Calculated properties

α-alumina in R-3c, no. 167, Ce_Al center, defect charge +1, conc. 1E20 cm-3, w/o free-carrier scattering, directional avg. by r2SCAN + T-matrix and Boltzmann transport (remark: this method missed its lab check on dopants that give free carriers; the defect's scattering is probably a little low; may not be converged in the phonon mesh) → decrease in the lattice contribution to the thermal conductivity at 300 K 35 %, increase in thermal resistivity at 300 K 13 m K/kW
C in place of one Al atom 2.8 Å below the Al-terminated RuAl(100) surface, C relaxes off the site by BEEF-vdW on rescaled rev-vdW-DF2 geometries (remark: the same calculation in rev-vdW-DF2 missed its lab check on pure metals) → substitutional defect formation energy (μ_C from gaseous CH4 minus 2 H2, μ_Al from bulk solid Al) 4.78 eV, E_segr from a like site at 5.8 Å depth to this site (negative if exothermic) -0.23 eV
amorphous indium zinc oxide (In:Zn = 1:2 in atomic ratio) with interstitial hydrogen, H attached to both Zn (1.64 Å) and In (2.18 Å), 2.56 Å from the closest O, charge state q = -1 by r2SCAN meta-GGA (remark: a learned potential made the glass; this method's wavenumbers just missed their lab check) → highest-frequency H vibrational mode (harmonic) 1404 cm⁻¹, Bader charge of the hydrogen atom -0.45 e
amorphous Si3N4 with 4.3 NH2 and 4.3 NH per 100 Å² of surface, reaction [C5H7O2]* + MoCp2H2 → H* + [C5H7O2]MoH(C5H5)2 (MoCp2H2 = bis(cyclopentadienyl)dihydridomolybdenum) at a full inhibitor layer of acetylacetone (enol) (bound by Hacac + NH2* → C5H7O2* + NH3; 3.4 per nm²), less one molecule per cell,, 1.16 nm² supercell, gas pressure 10 Pa by transition-state theory on rev-vdW-DF2//r2SCAN+rVV10 (remark: not checked against measurements; a higher saddle may lie on the way; a spectator ligand has slipped on or left its metal; an unconfirmed saddle; its edge-sharing tetrahedra may be unusually reactive; one patch of a glass that a learned potential made; the separated products may be too high; the slab has a lower form; with estimated vibrations) → log₁₀ of the net reaction rate per surface site (s⁻¹) at 150 °C, side reactions ignored -48.6, log₁₀ of the net reaction rate per surface site (s⁻¹) at 250 °C, side reactions ignored -39.7, log₁₀ of the net reaction rate per surface site (s⁻¹) at 350 °C, side reactions ignored -33.5
orthorhombic yttrium fluoride, Ag_Y center by r2SCAN meta-GGA (remark: this charge state isn't settled) → shortest Ag–F bond length, q = -1 2.14 angstrom, Δr(Ag) from the lattice site, q = -1 0.47 angstrom, shortest Ag–F bond length, q = -4 2.38 angstrom, Δr(Ag) from the lattice site, q = -4 1.02 angstrom
isolated system of one neutral nitrogen atom and one neutral cesium atom, lowest state found, E(AB) − E(A) − E(B) by scalar-relativistic ωB97M-V (remark: not checked against measurements) → interaction energy ΔE_int at 1.1 Å 42.11 eV, interaction energy ΔE_int at 1.2 Å 25.14 eV, interaction energy ΔE_int at 1.3 Å 14.77 eV, interaction energy ΔE_int at 1.4 Å 8.527 eV, interaction energy ΔE_int at 1.5 Å 4.809 eV, interaction energy ΔE_int at 1.6 Å 2.619 eV
a-InGaZnO4 (cooling rate 3 K/ps), O atom (bonded to 1 Ga and 2 Zn at 1.83 to 1.95 Å) (the higher in coupling of 2 such), pristine, quenched model 2 by r2SCAN meta-GGA (remark: such values missed their lab check; a learned potential made the glass) → C_Q(¹⁷O) 4.91 MHz, η_Q 0.35
non-crystalline In–Ga–Zn oxide with [In]:[Ga]:[Zn] = 2:2:1, O atom (bonded to 4 In at 2.06 to 2.34 Å), pristine, quenched model 4 by HSE06 on r2SCAN geometries (remark: such values missed their lab check; a learned potential made the glass) → C_Q(¹⁷O) -2.39 MHz
Sc2RuIn in P4/mmm, no. 123 by RPBE + Boltzmann transport (remark: the same calculation in r2SCAN missed its lab check) → ρ_ph along the a axis at 295 K 19.0 uOhm cm, c-axis phonon-limited resistivity at 295 K 9.66 uOhm cm, ρ_ph,avg at 295 K (average over directions) 14.4 uOhm cm
electron-induced loss of a singly charged chlorine cation from gas-phase GeH3Cl leaving neutral GeH3 and 2 free electrons by r2SCAN-D4//ωB97X-D3(BJ) (remark: not checked against measurements) → thermodynamic threshold energy at 0 K 17.07 eV
BH2Cl on Ni(111) by detailed balance with unit sticking on r2SCAN+rVV10//rev-vdW-DF2 (remark: the same calculation in rev-vdW-DF2 missed its lab check on binding energies) → log10(k_des/s⁻¹) at 200 °C -6.7, log10(k_des/s⁻¹) at 300 °C -2.6, log10(k_des/s⁻¹) at 400 °C 0.3
non-crystalline In–Ga–Zn oxide with [In]:[Ga]:[Zn] = 3:1:2, O atom (bonded to 2 In, 1 Ga and 1 Zn; to 1 In, 1 Ga and 1 Zn without the defect; 3.10 Å from the defect) at an O vacancy (charge 0; the missing O was bonded to 2 In and 1 Ga; nearest metals In at 1.5 Å, In at 1.6 Å, Ga at 2.9 Å, Ga at 3.1 Å and In at 3.4 Å) by LAK on r2SCAN geometries (remark: such values missed their lab check; a learned potential made the glass; it may ionize in a larger cell; includes a lasting rearrangement of the glass) → C_Q(¹⁷O) 2.13 MHz
Si0.5Ge0.5(100) with OH on each dimer's Si and H on its Ge, on alternate sides of the row, with adsorbed SiCl4, undissociated, 0.82 molecules/nm² by RPA+rSE@PBEsol//r2SCAN+rVV10 (remark: not checked against measurements; one random arrangement of the alloy) → adsorbate binding energy E_b (more negative = stronger binding) -0.36 eV
O vacancy with 2 added H atoms near the amorphous SiO2/amorphous InGaZnO4 interface, 1.6 Å from interface 1 on the amorphous SiO2 side by HISS (remark: one site in one model; the passivant doesn't stay bonded at the defect; includes a wider rearrangement of the stack; its depth differs with its charge; not checked against measurements) → passivation energy with respect to molecular H2 for E_F at midgap of amorphous InGaZnO4 (exothermic < 0) -3.19 eV
OH-terminated amorphous HfO2 (6.7 OH nm⁻²), C atom (bonded to 2 H, O and C) of intact adsorbed BuOH, at a coverage of 0.84/nm² by r2SCAN+rVV10 (remark: one small patch, and a learned potential made the glass) → shortest C–H bond length 1.09 angstrom, longest C-H bond distance 1.10 angstrom, internuclear distance of the carbon-oxygen bond 1.43 angstrom, bond length d(C-C) 1.52 angstrom, vertical distance above the highest heavy atom of the adsorbate-free surface 0.0 angstrom
gas-phase dissociation CuCp(NMe3)⁻ (in loosely held pieces) → Cu(NMe3) + Cp⁻ by ωB97M-V//ωB97X-D3(BJ) (remark: not checked against measurements; the ion is at best metastable; a dipole-bound anion wouldn't show in this basis) → fragmentation energy at 0 K 0.93 eV
Si(100)-(2×1), with one Br on each dimer atom, one impact of a neutral 15 eV Ar atom, incident along the normal, on a line that passes 0.93 Å from Br 2.1 Å above the top and 0.70 Å from Si at the top, slab at 0 K by PBEsol on r2SCAN geometries (remark: not checked against measurements; one trajectory, not a mean) → net energy change of the relaxed slab plus any departed species at rest, relative to the pristine slab and the free projectile 2.83 eV
vitreous Si4O5N2, one NH3 molecule, most stable site in a single supercell, center 2.43 Å from the nearest unperturbed host atom, shortest guest–host distance d(N–Si) = 1.84 Å by r2SCAN on r2SCAN+rVV10 geometries (remark: not checked against measurements; a learned potential made the glass; bonds of the glass change) → incorporation energy relative to the isolated gas species (negative if bound) -1.73 eV
β-gallium oxide in C2/m, no. 12, Zr_Ga center, q = +1 defects on Ga(oct) sites at 1E20/cm³, excl. free-carrier scattering, directional avg. by PBEsol (partly with r2SCAN force constants) + T-matrix and Boltzmann transport (remark: the same calculation in r2SCAN missed its lab check on dopants that give free carriers) → lattice thermal conductivity κ_L at 300 K in the mass-only approximation for defect scattering 16.8 W/(m·K)
Ca-Hf co-doped wurtzite GaN with 8.33% Ca and 8.33% Hf on the cation sites, (0001) film, equibiaxial strain +2%, one SQS realization (Ga40Ca4Hf4N48), single polarization domain by r2SCAN+rVV10 (remark: not checked against measurements) → C11 274 GPa, C12 112 GPa, C13 101 GPa, C33 265 GPa, C44 86 GPa
h-boron nitride in P63/mmc, no. 194, Si_i center by HSE06 hybrid DFT (remark: a lower state may be missing; this method missed its lab check) → maximum stable charge state 2 e
Cr2O3(01-12) at zero adsorbate coverage, reaction Cr* + 3 Hacac(g) → Cr vacancy holding 3 H + Cr(acac)3(g) at a top Cr atom (originally bonded to 5 O), surface unit cell of 1.32 nm² by RPBE//r2SCAN+rVV10 (remark: r2SCAN+rVV10 missed its lab check on which materials etch) → ΔE_overall per atom removed -1.28 eV
gas-phase dissociation InEt → In + C2H5 by r2SCAN-D4//ωB97X-D3(BJ) (remark: not checked against measurements) → bond dissociation energy at 0 K 1.72 eV
gaseous SbH2 by ωB97M-V//PBE0-D3(BJ) → spin multiplicity 2S+1 of the electronic ground state 2
bare Mo(110), reaction MoCl5 → MoCl4* + Cl* at a full inhibitor layer of methanesulfonic acid (bound by MeSO3H → CH3SO3* + ½ H2; 5.9 per nm²), 1.54 nm² cell by optB88-vdW//r2SCAN+rVV10 (remark: not checked against measurements; the inhibitors move aside, over an unknown barrier) → ΔE_TS (vs. separated reactants) 1.49 eV, energy change of reaction from isolated reactants to adsorbed products 0.44 eV
Rh (rhodium) in Fm-3m, no. 225, Sc on Rh's site at the coherent twin boundary on (111) by r2SCAN meta-GGA (remark: not checked against measurements) → segregation energy at the site closest to the fault plane (negative = bound) -0.064 eV, segregation energy at the lowest-energy site near the fault (negative = bound) -0.132 eV
gaseous Sn(O)Me2, name: dimethyloxotin by r2SCAN-D4//ωB97X-D3(BJ) (remark: not checked against measurements) → IP_vert 8.42 eV, adiabatic EA 1.34 eV, VDE of the anion 2.00 eV
single tantalum adatom on the clean (001) face of tetragonal W2N isostructural with β-Mo2N by r2SCAN+rVV10 (remark: this method missed its lab check on barriers; the adatom is metastable, as it's lower once it enters or rearranges the surface; it may sink or react before it hops; the slab's magnetism may be an artefact; the surface is metastable, as it has a lower form) → hopping diffusion barrier E_hop along the lowest-barrier direction 1.253 eV
gaseous In(MeCp), name: (methylcyclopentadienyl)indium by ωB97X-D3(BJ) → shortest In–C bond length (central atom to ligand) 2.581 angstrom, largest In–C separation between centre and ligand 2.596 angstrom
amorphous In-Ga-Zn oxide (In:Ga:Zn = 1:1:4), O atom (neighbours Ga at 1.90 Å (which has 4 O), Zn at 1.94 Å (4 O), Zn at 1.98 Å (3 O), Zn at 2.05 Å (3 O); 3.17 Å from the defect) at an O vacancy (charge 0; the missing O was bonded to 4 Zn; nearest metals Zn at 1.5 Å, Zn at 1.8 Å, Zn at 1.9 Å, Zn at 3.2 Å and Zn at 3.3 Å) by r2SCAN with half a core hole (remark: such values missed their lab check; a learned potential made the glass) → O K-edge absorption onset shift relative to the same atom without the defect -0.42 eV, O K-edge XAS spectral centroid relative to that of the same atom in the absence of the defect -0.10 eV
InF3(01-12) slab, ligand transfer F* + BCl3 → Cl* + BFCl2, which hands Cl to a top In atom (originally bonded to 6 F; already with 1 Cl in place of as many F), surface unit cell of 1.17 nm² by r2SCAN+rVV10 → ΔZPE of activation from the adsorbed state 0.00 eV, zero-point correction to the apparent activation barrier, measured from the separated reactants 0.00 eV, ΔZPE_ads (before reaction) 0.03 eV, zero-point correction to ΔE_r, non-interacting reactants to non-interacting products 0.02 eV
ZnTe (zinc telluride) in F-43m, no. 216, Si_Zn center by HSE06 hybrid DFT → shortest Si–Zn bond length, q = -2 2.42 angstrom, Δr(Si) from the lattice site, q = -2 2.25 angstrom